Computed values

r2SCAN+rVV10 run on GeSi2N4 in P-3m1 finished: calculated least direct gap = 4.04 eV
DFT (r2SCAN) run on Zn3Mo2N4 in R3m finished: calculated least direct gap = 0.44 eV
hybrid DFT (HSE06) run on BaCeN2 in P6_3/mmc finished: calculated least direct gap = 1.64 eV, density = 7.02 g/cm³, energy above competing phases = -35 meV/atom
r2SCAN+U run on Ba2Ti5ReO14 in R-3m finished: calculated least direct gap = 0.72 eV
r2SCANh run on Cs4SnGe6Si2 in Cm finished: calculated least direct gap = 2.49 eV, calculated band gap with spin-orbit coupling = 2.37 eV, density = 3.87 g/cm³, energy above competing phases = 42 meV/atom
hybrid DFT (HSE06) run on K3Ag5F16 in P422 finished: calculated least direct gap = 1.79 eV, calculated band gap with spin-orbit coupling = 1.64 eV
r2SCAN+rVV10 run on Cu2SeO6 in P-1 finished: calculated least direct gap = 0.67 eV
DFT (r2SCAN) run on NaTaWN4 in P-1 finished: calculated least direct gap = 1.44 eV
hybrid DFT (HSE06) run on CuMg2InTe4 in I-42m finished: calculated least direct gap = 1.75 eV
hybrid DFT (HSE06) run on RbKBa5MgFe4W2O19 in P3m1 finished: calculated least direct gap = 3.48 eV
r2SCAN+U run on Cu2NiWO5 in P-1 finished: calculated least direct gap = 1.36 eV
DFT (r2SCAN) run on LaTa2NbN6 in C2/m finished: calculated least direct gap = 1.10 eV